nickel monosilicide in No. 62, Mo impurity, rich limits set by the pure elements or spontaneous vacancies, ignoring other compounds | r²SCAN (remark: not checked against measurements) | Q_int (equilibrium, Ni-rich, from the most stable site): 3.69 eV | Q_int (equilibrium, Si-rich, from the most stable site): 4.63 eV
C4H7NO4(aq) ⇌ H⁺(aq) + C4H6NO4⁻(aq), ligand, in any protonation state: L-aspartate | ωB97M-V/SMD//B3LYP-D4 with 12 explicit outer waters (remark: the method's mean absolute error on like measurements is 1.1 log units) | pKa (25 °C): 3.8 | standard molar Gibbs energy of reaction at 25 °C: 21.8 kJ mol⁻¹
the gas-phase ion-pair formation e⁻ + n-C5H12 → nBu⁺ (rearranged) + CH3⁻ + e⁻, parent molecule: pentane | PBE0-D3(BJ)//ωB97X-D3(BJ) (remark: not checked against measurements) | thermochemical threshold E_th(0 K): 10.78 eV
monoclinic hafnium oxide, vanadium substitutional on hafnium, charge +1 | r²SCAN (remark: such values missed their lab check) | O 1s BE shift vs. defect-free bulk in the initial-state approximation (single atom 2.4 Å from the defect centre, higher-valued of 2 environments at this distance): 0.09 eV | initial-state chemical shift of the oxygen 1s binding energy for one atom 3.7 Å from the centre of the defect, referenced to the perfect lattice: 0.21 eV | initial-state chemical shift of the oxygen 1s binding energy for one atom 4.3 Å from the centre of the defect, referenced to the perfect lattice: 0.40 eV